The initial uptake of tricarbonyl(1,3-cyclohexadiene)ruthenium with no inhibitor on bare Mo(110) vs. a-SiO2 (4.1 OH/nm²) (at 10 Pa precursor) was studied in transition-state theory on optB88-vdW//r²SCAN+rVV10 (no better than guessing on published processes) (remark: r2SCAN+rVV10 missed its lab check on sticking probabilities; first steps on ideal surfaces, not a film's selectivity; one patch of a glass that a learned potential made; the limits are for a further step that takes 1 s or no time; the slab has a lower form; this approach missed its lab check on selectivity; uptake on Mo(110) may be too high; uptake on SiO2 may be too low), where its lower bound on log10(r_uptake on Mo(110) / r_uptake on SiO2) at 150 °C equals 1.5, its lower bound on log10(r_uptake on Mo(110) / r_uptake on SiO2) at 250 °C equals 2.3, its lower bound on log10(r_uptake on Mo(110) / r_uptake on SiO2) at 350 °C equals 2.8, its upper limit of log10 of the uptake rate on Mo(110) over that on SiO2 at 150 °C equals 10.0, its upper limit of log10 of the uptake rate on Mo(110) over that on SiO2 at 250 °C equals 10.7 and its upper limit of log10 of the uptake rate on Mo(110) over that on SiO2 at 350 °C equals 9.7.